Computed values

a-In–Ga–Zn–O with cation ratio In:Ga:Zn = 2:1:3, Zn atom (bonded to 5 O; 3.80 Å from the defect) at an O vacancy holding one H (charge -1; as H on metal; the missing O was bonded to 1 In, 1 Ga and 1 Zn; nearest metals Zn at 1.7 Å, Ga at 1.7 Å, In at 2.3 Å, In at 2.8 Å and Zn at 3.2 Å) by HSE06 on r2SCAN geometries (remark: such values missed their lab check; a learned potential made the glass; it may ionize in a larger cell; metals trap two of the electrons, and in HSE06 such forms are almost never as stable as charge +1; the sign means little, as η is near 1) -> nuclear quadrupole coupling constant C_Q of ⁶⁷Zn -6.4 MHz
m-hafnium dioxide, (Nb<sub>Hf</sub>–F<sub>O</sub>) defect complex, global-minimum configuration found for each charge state by hybrid DFT (HSE06) (remark: not checked against measurements) -> relaxation volume in charge state 0 1.8 Å3
BCl<sub>3</sub> on the bare silver (111) surface, molecular adsorbate, areal density 0.87 nm⁻² by r2SCAN+rVV10 (remark: this method missed its lab check) -> adsorption energy, negative when adsorption is favourable -0.48 eV
SiH<sub>3</sub>N(CH<sub>3</sub>)<sub>2</sub> adsorbed on Si-terminated MnP-type RhSi(011) (axes b < a < c) precovered with 10.1 F per nm², slab area 1.58 × 10⁻¹⁴ cm² per cell by optB88-vdW//rev-vdW-DF2 (remark: the same calculation in rev-vdW-DF2 missed its lab check on clean surfaces; the surface itself rearranges; the layer rearranges into a lower form than its reference; it may split as it lands; the layer has a lower arrangement that the search missed; may include a further rebuilding of the surface) -> surface binding energy of the adsorbate, E<sub>b</sub> (negative if bound) -1.06 eV
substrate-free Hf<sub>0.5</sub>Zr<sub>0.5</sub>O<sub>2</sub> film 6 cation layers thick, cut parallel to the (001) plane of the antipolar Pbca crystal, indices in the a, b, c = 10.0, 5.2, 5.1 Å setting, Hf/Zr alternating plane by plane, after adsorption of 2 HF per side per 53 Å² cell by r2SCAN+rVV10 (remark: not checked against measurements) -> surface energy per unit area (mean of both faces, relative to the crystal and free HF at 0 K) 0.3 J m⁻², formation energy relative to monoclinic P21/c bulk and gas-phase HF at 0 K 106.4 meV per cation, energy of the parent bulk crystal relative to the bulk monoclinic (P21/c) phase 22.0 meV per cation
BCl3 adsorbed on Si(111), with one OH on each top Si atom, coverage 0.87 per nm², intact by HSE06-D3//r2SCAN+rVV10 (remark: not checked against measurements; an idealized termination; a bond of the surface opens) -> adsorption energy, negative when adsorption is favourable -1.09 eV
glassy InGaZnO<sub>4</sub>, Ga atom (with a share of the trapped electrons; neighbours O at 1.84, 1.97 and 2.02 Å; nearest metal Zn at 2.58 Å; 1.48 Å from the defect) at an O vacancy with one H 2.3 Å away (charge -1; as H on metal; the missing O was bonded to 1 In and 2 Ga; the metals nearest to the vacant site are Ga at 1.5 Å, Zn at 1.6 Å, Zn at 2.3 Å, Ga at 2.5 Å and Ga at 3.0 Å) by HSE06 on r2SCAN geometries (remark: such values missed their lab check; a learned potential made the glass; metals trap two of the electrons, and in HSE06 such forms are almost never as stable as charge +1) -> nuclear quadrupole coupling constant C_Q of ⁷¹Ga -30.9 MHz, η (EFG) 0.53
amorphous Ga-Zn-O with Ga:Zn = 1:5, O atom (bonded to 4 Zn; 3.18 Å from the defect) at interstitial H (charge +1; as a hydroxyl; nearest metals Zn at 2.3 Å, Zn at 2.5 Å, Zn at 2.5 Å, Zn at 2.6 Å and Zn at 2.7 Å) by DFT (r2SCAN) (remark: such values missed their lab check; a learned potential made the glass) -> nuclear quadrupole coupling constant C_Q of ¹⁷O 2.23 MHz, η (EFG) 0.47
monoclinic zirconium oxide (space group P2<sub>1</sub>/c), C<sub>i</sub> center, net spin moment: 1 μB for charge +1, 0 μB for charge 0 by DFT (r2SCAN) (remark: one charge is never the lowest (negative U); the host also self-traps holes; such barriers missed their lab check, and real ones can be far lower) -> ΔE<sub>b</sub> for hole capture, q = 0 (classical, from potential energy curves along the configuration coordinate) 0.69 eV, nonradiative hole capture barrier in the Marcus approximation, charge state 0 before capture 0.50 eV
atomic Cl adsorbed on 4H-SiC(0001), with one H on each top Si atom, coverage 1.02 per nm², reacted: HCl (with H from the surface, unbound) by r2SCAN+rVV10 -> Bader net charge of the original adsorbate -0.36 e, vacuum level shift upon adsorption 0.56 eV, adsorbate magnetic moment, Hirshfeld spin analysis, magnitude 0.15 Bohr magnetons
reaction Mo(PhEt)* → Mo* + PhEt* on Mo(321), PhEt: ethylbenzene by harmonic transition-state theory on RPBE//rev-vdW-DF2 (remark: an adsorbate's ring lies on the surface, and has nearly left its metal; the barrier may be too low, as DFT didn't follow the whole path) -> base-10 logarithm of the forward reaction rate constant in s⁻¹ at 200 °C 4.8, base-10 logarithm of the forward reaction rate constant in s⁻¹ at 300 °C 6.3, base-10 logarithm of the forward reaction rate constant in s⁻¹ at 400 °C 7.4
Zr (zirconium) (space group P6<sub>3</sub>/mmc), interstitial Pd diffusion by PBEsol on r2SCAN geometries (remark: not checked against measurements) -> solution energy at the highest saddle point, relative to bulk Pd 0.98 eV
thermal ALD of CuAl2 on Al/Cu-terminated θ-CuAl2(101) from Cu(dmap)2, then Al(N(CH3)2)3, then H2, doses: 10 Pa for 2 s then 100 Pa for 10 s then 100 Pa for 10 s, with 5 s purges, dmap: 1-dimethylamino-2-propoxide by a mean-field microkinetic model on r2SCAN+rVV10//rev-vdW-DF2 (worse than guessing on published processes) (remark: this model missed its lab check; the precursor already loosens a ligand as it lands; the model has no sink for the precursor's carbon, so any that stays limits growth; saturation is unsure, as dense layers rebuild the surface; no growth of CuAl2, with solid C favoured; that may be false, as this functional puts deposition too far uphill; not yet steady) -> net GPC (Al, 200 °C) 0.00 atoms/nm², net GPC (Cu, 200 °C) 0.035 atoms/nm²
one Sr adatom on free-standing monolayer 1H-MoS<sub>2</sub> with a 21.8° pentagon/heptagon tilt grain boundary (S-S bonded), where the adatom comes to rest by r2SCAN+rVV10 (remark: this method missed its lab check) -> out-of-plane distance from the center plane of the sheet 3.24 Å
a-In–Ga–Zn–O with cation ratio In:Ga:Zn = 3:1:1, O atom (bonded to 2 In and 1 Ga; 3.96 Å from the defect) at an O vacancy holding one H (charge -1; as H on metal; the missing O was bonded to 3 In and 1 Zn; nearest metals In at 2.0 Å, Zn at 2.2 Å, In at 2.3 Å, In at 2.3 Å and Ga at 3.0 Å) by DFT (r2SCAN) (remark: not checked against measurements; a learned potential made the glass; it may ionize in a larger cell; metals trap two of the electrons, and in HSE06 such forms are almost never as stable as charge +1; includes a lasting rearrangement of the glass; without the cell's charged background, about 0.2 eV higher per unit of positive charge; with the core hole its sign may differ) -> O 1s BE shift (initial state only) vs. mean O BE of the defect-free film 0.07 eV, O 1s BE shift (initial state only, same atom, defective minus pristine) 0.11 eV
TiC (titanium monocarbide) (space group Fm-3m), interstitial Ar diffusion, stable configuration: substitutional Ar on the C sublattice plus the ejected C atom by PBEsol + harmonic transition-state theory on rescaled r2SCAN geometries and vibrations (remark: not checked against measurements; the lowest interstitial has a host atom off its site, which may take a high barrier to reach; the small cell strains the saddle, raising its energy; a lower path may have been missed; most of the impurity would be trapped at vacancies, so a measured diffusivity would be lower) -> base-10 logarithm of the diffusivity D (m²/s) at 100 °C -75.2, base-10 logarithm of the diffusivity D (m²/s) at 400 °C -44.5, base-10 logarithm of the diffusivity D (m²/s) at 800 °C -30.3, activation energy for diffusion from the Arrhenius slope at 400 °C 5.09 eV, base-10 logarithm of the Arrhenius prefactor for diffusion in m²/s at 400 °C -6.4
an extra F atom in amorphous Al60Ti40, mean over cells, without zero-point energy by PBEsol on rescaled r2SCAN geometries (remark: not checked against measurements; a learned potential made the glass) -> dissolution energy per atom from gaseous F<sub>2</sub> at the most stable site -3.50 eV
CH on Si-terminated tetragonal WSi<sub>2</sub>(112) with 4.8 preadsorbed F atoms per nm², slab area 1.24 × 10⁻¹⁴ cm² per cell by RPBE//rev-vdW-DF2 (remark: the same calculation in rev-vdW-DF2 missed its lab check on clean surfaces; the surface itself rearranges) -> shift in adsorption energy vs. the clean surface (positive if weaker) 0.15 eV
a-In–Ga–Zn–O with cation ratio In:Ga:Zn = 10:1:1, In atom (bonded to 6 O; 3.49 Å from the defect) at an O vacancy holding two H (charge +2; as one H on metal and a hydroxyl; the missing O was bonded to 2 In and 1 Ga; nearest metals Ga at 1.8 Å, In at 2.0 Å, In at 2.3 Å, In at 3.2 Å and In at 3.5 Å) by DFT (r2SCAN) (remark: not checked against measurements; a learned potential made the glass; without the cell's charged background, about 0.2 eV higher per unit of positive charge; with the core hole its sign may differ) -> In 1s BE shift (initial state only) vs. mean In BE of the defect-free film 0.12 eV, In 1s BE shift (initial state only, same atom, defective minus pristine) -0.04 eV
α-cristobalite SiO<sub>2</sub>(101) surface with 4.9 single silanols/nm², etch step (*O)SiF2(CH3) + HF(g) + NH3(g) → *OH + NH3(g) + SiF3(CH3)(g) (HF breaking the last Si-O back bond, with NH3 as the proton's relay), simulation box with 1.63 nm² in-plane area by r2SCAN+rVV10 -> ZPE correction to the reaction energy (separated reactants → separated products) 0.05 eV
V_Mo at the Mo/Si-terminated C11b MoSi<sub>2</sub>(103) surface, unreconstructed surface by DFT (r2SCAN) (remark: not checked against measurements; may include the magnetism of the slab's underside; uses lower magnetic states in which it wasn't relaxed; this ideal face wouldn't be stable in equilibrium; may not be converged with the cell's size) -> E<sub>f</sub>^eff at 300 °C (relative to stoichiometric bulk) -0.33 eV
amorphous In-Ga-O with In:Ga = 1:5, O atom (bonded to 1 In and 2 Ga; 3.45 Å from the defect) at an O vacancy holding one H (charge -1; as H on metal; the missing O was bonded to 1 In and 2 Ga; nearest metals Ga at 1.3 Å, Ga at 2.0 Å, In at 2.2 Å, Ga at 3.5 Å and Ga at 3.6 Å) by HSE06 on r2SCAN geometries (remark: such values missed their lab check; a learned potential made the glass; metals trap two of the electrons, and in HSE06 such forms are almost never as stable as charge +1) -> nuclear quadrupole coupling constant C_Q of ¹⁷O 4.64 MHz
free h-BN monolayer in vacuum, one impact of a neutral 50 eV Ar atom, incident at 30° from the normal, on a line that passes 1.01 Å from N at the top and 0.24 Å from B at the top, slab at 0 K by DFT (r2SCAN) (remark: not checked against measurements; one trajectory, not a mean) -> total-energy difference, final state (relaxed slab, departed species at rest) minus initial state (undisturbed slab, free projectile) 16.34 eV
a-Al<sub>2</sub>O<sub>3</sub>/a-InGaZn<sub>4</sub>O<sub>7</sub> stack, O atom (bonded to 2 Al at 1.84 to 1.85 Å and 1 In at 2.13 Å; 3.7 Å from the defect's centre; 1.6 Å into the amorphous Al2O3 from the interface) at an O vacancy with added 2 H (charge +4; 0.3 Å into the amorphous InGaZn4O7 from the interface) in a stack by PBEsol ΔSCF on HSE06 geometries (remark: atoms' shifts narrowly missed their lab check; one small model of the interface; includes a wider rearrangement of the stack; an unsure alignment; atoms move off their sites; the passivant doesn't stay bonded at the defect) -> O 1s XPS peak shift toward higher binding energy from the average position inside the amorphous Al<sub>2</sub>O<sub>3</sub> before the defect is introduced 0.53 eV, O 1s core-level shift in the initial-state approximation, relative to the average for atoms inside the amorphous Al<sub>2</sub>O<sub>3</sub> in the absence of the defect 1.11 eV, core-hole relaxation contribution to the O 1s chemical shift vs. the defect-free a-Al<sub>2</sub>O<sub>3</sub> interior average -0.58 eV